DFT results

crystal & symmetry & case & theory & average volume per atom [Å^3/atom] \\
\hline
NaBi2 & Fd-3m & - & PET-OMAD-S (machine-learned potential) & 33.1 \\
V6Ni7Si16 & Fm-3m & - & DFT (PBE) & 12.4 \\
Pb2AlNbO6 & P4/mmm, no. 123 & - & DFT (PBE) & 12.5 \\
InAl2BP4 & P3m1, no. 156 & +0.75% strain applied along the [0001] axis & PET-OMAD-S (machine-learned potential) & 19.4 \\